Computed values

cubic Li2S(111)/cubic HfO2(111) junction
functional: r2SCAN+rVV10
ideal work of separation: 0.428 J/m2
shortest distance across the interface: 1.91 Å
interface dipole: -0.160 eV

trigonal MgCl2(0001)/trigonal BaMg2Bi2(0001) interface
functional: r2SCAN+rVV10 with HSE06 band edges
band offset VBM(MgCl2) − VBM(BaMg2Bi2): -5.82 eV
band offset CBM(MgCl2) − CBM(BaMg2Bi2): 0.615 eV

trigonal HfS2(0001)/hexagonal MoTe2(0001) junction
functional: r2SCAN+rVV10
ideal work of separation: 0.352 J/m2
shortest distance across the interface: 3.76 Å
interface dipole: 0.542 eV

cubic BaS(100)/cubic RbI(100) interface
functional: r2SCAN+rVV10 with HSE06 band edges
band offset VBM(BaS) − VBM(RbI): 0.638 eV
band offset CBM(BaS) − CBM(RbI): -0.902 eV

cubic Al(111)/trigonal GaPO4(10-12) junction, lattice match 2
functional: r2SCAN+rVV10
shortest distance across the interface: 1.81 Å
interface dipole: -2.63 eV

rhombohedral LaCuO3(11-20)/cubic ZnS(110) junction
functional: r2SCAN+rVV10
remark: this method failed a lab check: work of separation
ideal work of separation: 1.31 J/m2

cubic BaF2(110)/monoclinic LaTaO4(001) interface
functional: r2SCAN+rVV10 with HSE06 band edges
band offset VBM(BaF2) − VBM(LaTaO4): -3.21 eV
band offset CBM(BaF2) − CBM(LaTaO4): 0.631 eV

cubic NbC(100)/cubic KCl(100) junction
functional: r2SCAN+rVV10
shortest distance across the interface: 3.10 Å
interface dipole: 1.45 eV

cubic NdPt2(110) contact on tetragonal ZnF2(100)
functional: r2SCAN+rVV10 with HSE06 band edges
remark: this method failed a lab check: a barrier's change between two metals on one substrate; 4f levels left out
Ec − EF at the interface: 0.888 eV
EF − Ev at the interface: 5.27 eV

In2Se3-oct on GaSe
functional: r2SCAN+rVV10 with HSE06 band edges
band offset CBM(In2Se3-oct) − CBM(GaSe): -1.92 eV

Cmcm CaAg(001) on F-43m BAs(111)A, fit 3
functional: r2SCAN+rVV10
remark: this method failed a lab check: work of separation
ideal work of separation: 2.41 J/m2

cubic ZnTe(110)/trigonal CaMg2N2(0001) junction
functional: r2SCAN+rVV10
ideal work of separation: 0.559 J/m2
shortest distance across the interface: 1.94 Å
interface dipole: 1.30 eV

monoclinic Fe3CoSi8 (C2/m, No. 12)
functional: r²SCAN
density: 5.05 g/cm3
formation energy ΔEcp relative to the most competing phases: 40 meV atom⁻¹
cohesive energy: 4.95 eV atom⁻¹
density of states at the Fermi level: 0.19 per eV per atom

tetragonal Cu2CdSiTe4(110)/hexagonal WSe2(0001) interface
functional: r2SCAN+rVV10 with HSE06 band edges
band offset VBM(Cu2CdSiTe4) − VBM(WSe2): 0.372 eV
band offset CBM(Cu2CdSiTe4) − CBM(WSe2): 0.0963 eV

BeGa2SiAs4 (I-4)
functional: an optimally tuned hybrid (PBE-based)
tuned short-range Hartree–Fock exchange fraction: 26.4 %
spread of the Wannier function used for tuning: 3.55 Å²

cubic KI(110)/rhombohedral GeTe(11-20) interface
functional: r2SCAN+rVV10 with HSE06 band edges
band offset VBM(KI) − VBM(GeTe): -1.82 eV
band offset CBM(KI) − CBM(GeTe): 2.19 eV

orthorhombic Na2S5(001)/tetragonal Ba3SiO5(001) junction
functional: r2SCAN+rVV10
ideal work of separation: 0.895 J/m2
shortest distance across the interface: 1.61 Å
interface dipole: 2.25 eV

TiC on GaP(001)
functional: r2SCAN with HSE06 band edges
remark: this method failed a lab check: a barrier's change between two contacts on one III–V crystal; this method failed a lab check: a barrier's change between two nitrides or other such compounds on Si or Ge
Ec − EF at the interface: 0.963 eV
EF − Ev at the interface: 1.27 eV

Nb9AuIn (I4mm)
functional: r²SCAN
density: 9.49 g/cm3
cohesive energy: 5.85 eV atom⁻¹
density of states at the Fermi level: 0.775 per eV per atom

cubic Sr3BiN(110)/orthorhombic Si2N2O(110) interface
functional: r2SCAN+rVV10 with HSE06 band edges
band offset VBM(Sr3BiN) − VBM(Si2N2O): 3.32 eV
band offset CBM(Sr3BiN) − CBM(Si2N2O): -2.61 eV

P6/mmm TiB2(0001) on Fd-3m HfMo2(111)
functional: r2SCAN+rVV10
ideal work of separation: 8.09 J/m2
shortest distance across the interface: 2.35 Å
work function of TiB2 minus that of HfMo2: 2.48 eV

CoSi2/Si(110) interface
functional: r²SCAN
interface energy: 1.08 J/m2

Fm-3m CaS(100) on F-43m GaP(110)
functional: r2SCAN+rVV10 with HSE06 band edges
band offset VBM(CaS) − VBM(GaP): -0.864 eV
band offset CBM(CaS) − CBM(GaP): 0.319 eV

Ba3Be on amorphous HfO2
functional: r²SCAN
remark: a learned potential made the glass
work function of the separated electrode: 2.33 eV

MgAl2S4/BiTeCl vdW heterojunction
functional: r2SCAN+rVV10
interfacial binding energy (Eb): 10.2 meV Å⁻²
d_interlayer: 3.35 Å
interface dipole: -0.0198 eV

P63/mmc BN(0001) on Pnma YF3(010)
functional: r2SCAN+rVV10
ideal work of separation: 0.270 J/m2
shortest distance across the interface: 2.87 Å
interface dipole: -0.145 eV

monoclinic SrAl4O7(100)/InSe(0001) [P63/mmc] junction
functional: r2SCAN+rVV10
ideal work of separation: 0.292 J/m2
shortest distance across the interface: 3.13 Å
interface dipole: -0.211 eV

trigonal YMg2N2 (P-3m1, No. 164)
functional: vdW-DF-cx
density: 4.21 g/cm3
formation energy ΔEcp relative to the most competing phases: 285 meV atom⁻¹
density of states at the Fermi level: 0.26 per eV per atom

cubic ZnTe(100)/cubic GeTe(100) interface, lattice match 2
functional: r2SCAN+rVV10 with HSE06 band edges
band offset VBM(ZnTe) − VBM(GeTe): -0.534 eV
band offset CBM(ZnTe) − CBM(GeTe): 1.22 eV

tetragonal Zr3Ge(100)/cubic Cu(100) junction
functional: r2SCAN+rVV10
ideal work of separation: 3.24 J/m2
shortest distance across the interface: 2.51 Å
work function of Zr3Ge minus that of Cu: -1.12 eV

cubic ZnSe(100)/hexagonal WSe2(0001) interface, lattice match 2
functional: r2SCAN+rVV10 with HSE06 band edges
band offset VBM(ZnSe) − VBM(WSe2): -0.215 eV
band offset CBM(ZnSe) − CBM(WSe2): 0.711 eV

Im-3m Mo(110) on R3m Ga3PO7(11-20)
functional: r2SCAN+rVV10 with HSE06 band edges
remark: this method failed a lab check: a barrier's change between two metals on one substrate
Ec − EF at the interface: 1.05 eV
EF − Ev at the interface: 4.41 eV